First-principles data

According to r2SCAN molecular dynamics, one impact of a neutral 25 eV He atom on Si(100)-(2×1), with one H on each dimer atom (incident along the normal, on a line that passes 1.92 Å from Si 1.2 Å below the top and 0.14 Å from Si 2.5 Å below the top, slab at 0 K, at the moment of the greatest force on the projectile) (remark: the pseudopotentials make the closest collision's repulsion too low; one trajectory, not a mean) has a F_net on the projectile of 78.5 eV/Å, a projectile–nearest Si distance of 0.81 Å, a vertical distance of the projectile below the host's top atom (negative above it) of 1.69 Å and a projectile kinetic energy Ek of 1.17 eV.
At the r2SCAN molecular dynamics level, one impact of a neutral 8 eV He atom on uncovered W(100) substrate (incident along the normal, on a line that passes 1.18 Å from W at the top and 1.79 Å from W at the top, slab at 0 K, at the moment of the greatest force on the projectile) (remark: one trajectory, not a mean) shows a F_net on the projectile of 13.6 eV/Å, a projectile–nearest W distance of 1.42 Å, a vertical distance of the projectile below the host's top atom (negative above it) of -0.70 Å and a projectile kinetic energy Ek of 3.13 eV.
According to r2SCAN molecular dynamics, one impact of a neutral 56 eV Ar atom on (0001) graphite surface (incident along the normal, on a line that passes 0.70 Å from C at the top and 0.72 Å from C at the top, slab at 0 K, at the moment of the greatest force on the projectile) (remark: one trajectory, not a mean) has a F_net on the projectile of 40.6 eV/Å, a projectile–nearest C distance of 1.39 Å and a vertical distance of the projectile below the host's top atom (negative above it) of -0.88 Å.
According to r2SCAN molecular dynamics, one impact of a neutral 15 eV Ar atom on fluorinated monoclinic HfO₂(1̄11) surface with 18.3 F atoms per nm² (incident along the normal, on a line that passes 1.14 Å from F 1.0 Å above the top and 1.30 Å from Hf 0.5 Å below the top, slab at 0 K, at the moment of the greatest force on the projectile) (remark: one trajectory, not a mean) has a F_net on the projectile of 12.1 eV/Å, a projectile–nearest F distance of 1.84 Å and a vertical distance of the projectile below the host's top atom (negative above it) of -2.09 Å.